First-principles data

B3 aluminium arsenide, Ga-for-Al substitution, neutral charge state by HSE → nearest-neighbor Ga–As distance (4 As atoms) 2.46 angstrom, k_stretch(Ga–As) for the 4 nearest As atoms 5.6 eV/Å²